DFT-r2SCAN gives an O atom (bonded to 1 In and 2 Ga; 2.86 Å from the defect) at interstitial H (charge +1; as a hydroxyl; nearest metals Ga at 2.4 Å, Ga at 2.5 Å, In at 2.7 Å, Ga at 2.8 Å and In at 3.5 Å) in low-density a-InGaZnO4 (ρ = 5.53 g/cm³) (remark: such values missed their lab check; a learned potential made the glass) a quadrupole coupling C_Q of ¹⁷O of 5.44 MHz and a field-gradient asymmetry η of 0.53.